{"compound": "monoclinic hafnia", "space_group": "#14", "system": "Fe interstitial (Fe_i), charge +1, spin 3/2, about Ci symmetry, nucleus: O with 1 Fe at 2.04 Å and 3 Hf at 2.12 to 2.16 Å, 2.04 Å from the atom with the most spin, mean of 2 alike", "method": "PBEsol on HSE06 geometries", "isotropic ¹⁷O hyperfine coupling a [MHz]": -12.2, "axial ¹⁷O hyperfine coupling b (A∥ = a + 2b) [MHz]": -2.16, "quadrupole coupling eQVzz/h of ¹⁷O [MHz]": 1.61, "net spin on the atom (in its Voronoi cell) [electrons]": 0.060}
{"compound": "amorphous SiO2 with 4.1 OH/nm²", "system": "reaction O-H* + Ru(EtCp)2 → O-Ru(EtCp)* + EtCpH (Ru(EtCp)2 = bis(ethylcyclopentadienyl)ruthenium) at a full inhibitor layer of CF3COOH (bound by CF3COOH + OH* → C2O2F3* + H2O; 3.4 per nm²), lateral cell area: 1.45 nm²", "method": "HSE06-D3(BJ)//r2SCAN+rVV10", "remark": "not checked against measurements; a higher saddle may lie on the way; from a constrained structure, not a true saddle; one patch of a glass that a learned potential made; the slab has a lower form", "transition-state energy (relative to the separated reactants) [eV]": 3.37}
{"compound": "monoclinic IGZO", "space_group": "#10", "system": "vacancy–H defect pair (V_In–H_i), Ga and Zn ordered in rows, charge -1, spin 1/2, on the In site with 6 O at a mean 2.19 Å, about Cs symmetry, nucleus: Zn with 5 O at 1.97 to 2.20 Å, 2.02 Å from the atom with the most spin", "method": "DD-PBE0 on HSE06 geometries", "quadrupole coupling eQVzz/h of ⁶⁷Zn [MHz]": -7.80, "net spin on the atom (in its Voronoi cell) [electrons]": 0.007}
{"compound": "conversion of surface-bound AlH3Cl and MoO2Cl into surface-bound MoHO2Cl and AlH2Cl on Mo(110)", "method": "harmonic transition-state theory on optB88-vdW//rev-vdW-DF2", "remark": "the same calculation in rev-vdW-DF2 missed its lab check on barriers; a bond is so stretched that an adsorbate may be little more than its pieces; the barrier may be far too high, as the path may not begin at the reactant's lowest pose; the path may not begin at the reactant's pose; only an estimate, as no saddle converged", "log10 of the forward rate constant in s⁻¹ (200 °C, per site at unit coverages)": 0.7, "log10 of the forward rate constant in s⁻¹ (300 °C, per site at unit coverages)": 2.8, "log10 of the forward rate constant in s⁻¹ (400 °C, per site at unit coverages)": 4.3}
{"compound": "β-Si3N4(0001) with 6.0 NH2 and 6.0 NH per nm²", "system": "band of the N-H stretch of hydrogen-bonded NH bonded to two Si (mixed with the antisymmetric C-H stretch of CH2 bonded to C and Si; the lower in wavenumber of 2 such; 2 modes per cell) at the reacting site after the step N-H* + Si(nPr)Cl3 → N-Si(nPr)Cl2* + HCl, 1.5 nm² cell", "method": "rev-vdW-DF2", "remark": "the product may have lower forms", "mean length of the stretching bonds [Å]": 1.053}
{"compound": "Sc substituting for Al at the coincidence interface of Al3Sc(111) with O-terminated α-quartz SiO2(0001)", "system": "substituting for Al 0.5 Å from the interface plane, one antisite atom per 0.87 nm², matched at 3:4 surface cells, rotated by 30°, SiO2 strained by 1.7% and 1.7%", "method": "r2SCAN meta-GGA", "remark": "not checked against measurements; an idealized interface, with no sites tried inside the SiO2; the partner has distorted; a lower structure may exist", "segregation energy from a substitutional site in bulk Al3Sc (negative if bound) [eV]": -1.50}
{"compound": "wurtzite Al0.75Sc0.25N with Gd on 2.08% of the cation sites", "system": "stress-free, one quasi-random Al35Sc12GdN48 cell", "method": "DFT (PBEsol)", "longitudinal sound speed along c at open circuit [km/s]": 8.77}
{"compound": "gaseous MeOCH2CH2OMe", "system": "name: 1,2-dimethoxyethane", "method": "r2SCAN-D4//ωB97X-D3(BJ)", "adiabatic ionization energy [eV]": 8.43}
{"compound": "gas-phase reaction Mo(EtCp)(CO)2(NO) + H2 → MoH(CO)2(NO) + EtCpH", "method": "r2SCAN-D4//PBE0-D3(BJ)", "remark": "not checked against measurements", "reaction enthalpy at 298 K [kJ/mol]": 309.2}
{"compound": "tetragonal PTO", "space_group": "#99", "system": "N-on-O substitution (N_O), Wyckoff position 2c, coordinated by 2 Ti at an average distance of 1.97 Å", "method": "DD-RSH-CAM", "remark": "this method missed its lab check", "highest stable charge [e]": 3, "lowest stable charge [e]": -1}
{"compound": "pair of neutral Ti and W atoms in vacuum", "system": "lowest electronic state found, head-on collision, vs. center-of-mass energy", "method": "scalar-relativistic r2SCAN", "remark": "not checked against measurements; r2SCAN's free Ti atom has a configuration that isn't the lowest in CCSD(T); lacks spin-orbit coupling, which matters here", "distance of closest approach (at 1 eV) [Å]": 1.619, "distance of closest approach (at 3 eV) [Å]": 1.556, "distance of closest approach (at 10 eV) [Å]": 1.432, "distance of closest approach (at 30 eV) [Å]": 1.264, "distance of closest approach (at 100 eV) [Å]": 1.043}
{"compound": "gas-phase dissociative electron attachment e⁻ + SeMe(SMe) → Se(SMe)⁻ + CH3", "method": "r2SCAN-D4//ωB97X-D3(BJ)", "remark": "not checked against measurements", "thermochemical threshold energy at 0 K [eV]": 0.34}
{"compound": "rock-salt HgTe", "space_group": "Fm-3m", "system": "r2SCAN structure", "method": "HSE06 hybrid DFT", "remark": "without dispersion, so weakly bound layers or chains may lie too far apart; the lattice has imaginary phonons at 295 K in one or more functionals", "mean Fermi velocity [×10⁵ m/s]": 9.45}
{"compound": "H at an interstitial site in amorphous In-Zn oxide (In:Zn = 1:1 at. ratio)", "system": "averaged over sites, Fermi level at EC, chemical potential from ½H2", "method": "DD-PBE0", "remark": "a learned potential made the glass; not checked against measurements; some of its traps are shallow in r2SCAN, and may ionise in a larger cell", "formation energy (charge -1) [eV]": 0.53, "formation energy (charge -1, counting only the hydride at -1) [eV]": 1.04}
{"compound": "one Hf atom on free-standing monolayer 1H-WSe2 with two Se vacancies, one in each face and as close as they can be", "system": "at the transition state for passing through", "method": "r2SCAN+rVV10", "distance from the sheet's mid-plane [Å]": 0.22, "Bader charge of Hf [e]": 1.59, "Hirshfeld moment of Hf [μB]": 0.00, "net spin moment [μB]": 0, "shortest Hf-W distance [Å]": 2.47, "shortest Hf-Se distance [Å]": 2.48}
{"compound": "dissociative electron attachment to gas-phase SnOBr yielding SnO⁻ + Br", "method": "B2GP-PLYP-D3(BJ)//ωB97X-D3(BJ)", "remark": "not checked against measurements", "thermochemical threshold energy at 0 K [eV]": 0.57}